Computed values

the V-Ni-Rh compound V2Ni9Rh (space group P4/mmm, no. 123) was studied in r2SCAN meta-GGA, where its mean V Bader volume equals 9.0 Å³, its mean Ni Bader volume equals 11.1 Å³ and its mean Rh Bader volume equals 14.6 Å³. V6Mo5Mn (space group Immm) was studied in r2SCAN meta-GGA, where its mean V Bader volume equals 10.9 Å³, its mean Mo Bader volume equals 17.9 Å³ and its mean Mn Bader volume equals 14.6 Å³. the Zr-Rh-Zn compound ZrRh5Zn2 (space group I4/mmm, no. 139) was studied in r2SCAN meta-GGA, where its mean Zr Bader volume equals 11.7 Å³, its mean Rh Bader volume equals 16.3 Å³ and its mean Zn Bader volume equals 10.7 Å³. potassium vanadium sulfide (KVS2) (space group C2/c, no. 15) was studied in r²SCAN+rVV10, where its mean K Bader volume equals 22.2 Å³, its mean V Bader volume equals 11.3 Å³ and its mean S Bader volume equals 34.0 Å³. Within r2SCAN meta-GGA, Fr2(O2)F6 (space group P1, no. 1) is found to have a mean Fr Bader volume of 40.6 Å³, a mean O Bader volume of 10.4 Å³ and a mean F Bader volume of 16.3 Å³. Within r2SCAN meta-GGA, RaHf(BO3)2 (space group R-3c, no. 167) is found to have a mean Ra Bader volume of 27.8 Å³, a mean Hf Bader volume of 9.8 Å³, a mean B Bader volume of 1.6 Å³ and a mean O Bader volume of 15.5 Å³. C18H16Cl4N2O2 (space group P-1) was studied in r²SCAN+rVV10, where its mean C Bader volume equals 9.2 Å³, its mean H Bader volume equals 5.8 Å³, its mean O Bader volume equals 17.0 Å³, its mean N Bader volume equals 12.6 Å³ and its mean Cl Bader volume equals 28.9 Å³. Within r2SCAN meta-GGA, Ba2GdTaO6 (space group C2/m) is found to have a mean Ba Bader volume of 23.1 Å³, a mean Gd Bader volume of 13.9 Å³, a mean Ta Bader volume of 8.9 Å³ and a mean O Bader volume of 14.1 Å³. La4GeSbTe2 (space group P2/m, no. 10) was studied in r²SCAN+rVV10, where its mean La Bader volume equals 24.5 Å³, its mean Ge Bader volume equals 38.7 Å³, its mean Sb Bader volume equals 43.2 Å³ and its mean Te Bader volume equals 43.8 Å³. Within r2SCAN meta-GGA, the Mn-Pt-Ga compound Mn2Pt5Ga (space group Pbam, no. 55) is found to have a mean Mn Bader volume of 9.7 Å³, a mean Pt Bader volume of 17.8 Å³ and a mean Ga Bader volume of 10.6 Å³. Within r2SCAN meta-GGA, body-centered tetragonal In is found to have a mean In Bader volume of 26.3 Å³. rubidium yttrium scandium sulfide (Rb3Y2ScS6) (space group C2/m, no. 12) was studied in r²SCAN+rVV10, where its mean Rb Bader volume equals 26.7 Å³, its mean Y Bader volume equals 14.5 Å³, its mean Sc Bader volume equals 10.5 Å³ and its mean S Bader volume equals 32.0 Å³.